First-principles data

Calculations on B2 CoSi with PBE yield a magnetic moment of 0.27 μ_B/atom.